Computed values

We ran r²SCAN on δ-Ni2Si ([010] axis strained by +2%, remaining dimensions unchanged) and found that its average nearest-neighbor distance is 2.312 angstrom, its shortest Si–X distance (X in the first shell) is 2.295 angstrom and its maximum distance from Si to its first-shell neighbors is 2.690 angstrom.
When HfMoWN3 (space group Imm2) (at p = 7.5 GPa) is calculated with rev-vdW-DF2, the DOS near EF (about ±0.2 eV) is 0.507 states/eV per atom.
When AlNbO4 (space group P2/c) is calculated with B3LYP, the computed lowest direct bandgap is 5.210 eV.
We ran rSCAN on MnPt (space group P4/mmm) and found that its magnetization M is 0.00 μB/atom.
When SrGe2I6 (space group C2/m) (under biaxial strain of +1% in the (001) plane) is calculated with HSE, the computed lowest direct bandgap is 3.081 eV.
When Zr6ZnBi2 (space group P-62m) is calculated with HSE, the bulk elastic modulus is 111 GPa.
When ReMo3S2Se4Te2 (space group P3m1) is calculated with HSE06+D3(BJ), the DOS near EF (about ±0.4 eV) is 0.174 states/eV per atom.
We ran HSE on HfZr2TiN4 (space group Pmm2) (remark: doubtful: it includes the strain energy of another functional's geometry) and found that its total-energy difference E − E(ordered Pmmm) is -8.353 meV per atom.
We ran TASK on Si2H7NS (space group Cc) and found that its computed lowest direct bandgap is 4.228 eV.
When PtAg3Cu4 (space group Pmm2) (+1.5% biaxial strain in the (010) plane, other dimensions held) is calculated with r²SCAN, the average nearest-neighbor distance is 2.668 angstrom, the shortest Pt–X distance (X in the first shell) is 2.640 angstrom and the maximum distance from Pt to its first-shell neighbors is 2.865 angstrom.
When stannite Cu2CdSnS4 (space group I-42m) (-0.5% uniaxial strain along [110]) is calculated with SOGGA, the E(ε) − E(0) is 0.143 meV per atom and the uniaxial stress (tension positive) is -0.375 GPa.
We ran r²SCAN on Pb2CGe (space group R3m) (uniaxial [0001] strain of +0.75%) and found that its average transverse strain is -0.193 %.
We ran SCAN+rVV10 on Ta11Cr (space group Cmmm) (+0.8% biaxial strain in the (001) plane) and found that its DOS near EF (about ±0.4 eV) is 1.241 states/eV per atom.
We ran r²SCAN on CrNi6Sn (space group P4/mmm) (uniaxial [001] strain of +2%) and found that its DOS near EF (about ±0.2 eV) is 0.981 states/eV per atom, its spin polarization ratio near the Fermi energy is 51.03 %, its largest on-site spin moment is 2.642 μB, its E(ε) − E(0) is 1.947 meV per atom and its uniaxial stress (tension positive) is 2.828 GPa.
We ran r²SCAN on LaV2O6 (space group C2/m) (under biaxial strain of +3% in the (010) plane) and found that its volume is 15.9 Å³/atom.
When C6H6N2OS2 (space group P21) is calculated with rVV10 (remark: without LO-TO splitting), the highest phonon wavenumber at q = 0 (without LO–TO splitting) is 3406 cm^-1.